Simulation summary

Q: What does HISS give for interstitial oxygen in amorphous InGaZnO$_{4}$ (at a site where it rests at charge 0 as a peroxide ion, with O bonded to In at 2.22 Å, and O bonded to Ga at 1.92 Å, Ga at 2.08 Å, In at 2.39 Å) (remark: a learned potential made the glass; not checked against measurements, and a related check on crystals missed; one site in one model; includes a lasting rearrangement of the glass)?
A: The transition level ε(2−/0) measured down from the CBM is 1.63 eV and the transition level ε(2−/0) measured from the VBM is 1.92 eV.

Q: What does rev-vdW-DF2//r2SCAN+rVV10 give for the etch step *MoBr3 + *Br → MoBr4(g) (the Mo is an adatom, and takes Br from the terrace) on Mo(110) at a terrace loading of 3.6 Br/nm² (1.12 nm² supercell) (remark: not checked against measurements)?
A: The activation energy from an intermediate is 0.28 eV and the reverse barrier height referenced to an intermediate is 0.44 eV.

Task: estimate the r2SCAN ΔSCF result for an In atom (neighbours O at 2.04, 2.06, 2.16 and 2.27 Å; H at 1.80 Å; nearest metal Zn at 2.78 Å; 1.8 Å from the defect) at interstitial H (charge -1; as H on metal; nearest metals In at 1.8 Å, Zn at 1.8 Å, In at 3.0 Å, Zn at 3.1 Å and Zn at 3.2 Å) in In-Ga-Zn oxide (amorphous, 2:1:2 metal atomic ratio) (remark: not checked against measurements; a learned potential made the glass; usually not the lowest form at this charge; without the cell's charged background, about 0.2 eV higher per unit of positive charge).
Answer: In 3d BE shift vs. mean In BE of the defect-free film -0.43 eV

Q: What does optB88-vdW//rev-vdW-DF2 give for cyclo[C(CHCH)CHCHCHCHCH]* → cyclo[C(CHC)CHCHCHCHCH]* + H* on Ru(0001) (remark: the same calculation in rev-vdW-DF2 missed its lab check)?
A: The activation energy (E$_{a}$) relative to the adsorbed reactant state is 0.39 eV.

Q: What does rev-vdW-DF2//r2SCAN+rVV10 give for the reaction Si-H* + AlMe2(OiPr) → Si-AlMe(OiPr)* + CH4 (ligand exchange on a hydrogen-ended surface) on Si(111), with one H on each top Si atom (1.15 nm² cell) (remark: not checked against measurements)?
A: The reactant E$_{ad}$ (negative for exothermic adsorption) is -0.52 eV, the overall reaction energy ΔE (isolated reactants → isolated products) is -0.76 eV, the ΔE (separated reactants → adsorbed products, before desorption) is -0.90 eV and the ΔE for desorption of the volatile product is 0.14 eV.

Q: What does RPBE + Boltzmann transport give for rock salt yttrium monosulphide (Fm$\bar{3}$m) (remark: the same calculation in r2SCAN missed its lab check; the mean free path is too short for Boltzmann transport to be reliable)?
A: The phonon-limited electrical resistivity at 295 K is 30.1 μΩ·cm, the phonon-limited electrical resistivity at 373 K is 38.4 μΩ·cm and the phonon-limited electrical resistivity at 673 K is 68.4 μΩ·cm.

Task: estimate the r2SCAN+rVV10 result for a full inhibitor layer of (dimethylamino)trimethylsilane (bound by SiMe3(NMe2) + H* → SiC3H9* + C2H7N) on methylated a-SiO$_{2}$ slab modeling SiOCH, bearing 2.8 Si-CH$_{3}$ groups and 1.4 OH groups per nm² (grafting density 0.7 molecules/nm², 1.45 nm² simulation cell) (remark: another form might fill its gaps; one patch of a glass that a learned potential made; the slab may have a lower form).
Answer: mean Si-O bond length to the surface 1.65 Å, mean Bader (QTAIM) charge of a molecule's largest adsorbed fragment 0.87 e and change in the cell's dipole moment from the uninhibited surface (positive if its positive end points outward) 0.13 e Å

Task: estimate the ωB97M-V/SMD//B3LYP-D4 result for the second transition state in the aqueous cleavage of the Sn-O bond of Sn(OH)3-OGa(OH)2(H2O) (a cluster model of an oxide of In, Ga, Zn or Sn, such as IGZO or ITO) by oxalic acid (3 further explicit waters, etchant at 1 mol/L, a path on which the metal first binds the new group; at this point: Sn-O forms).
Answer: Wiberg bond order between the central Sn and the leaving O 0.46, IAO charge on the central Sn atom 2.00 e, leaving O atom charge (IAO) -0.84 e and WBI of the forming Sn–O bond 0.04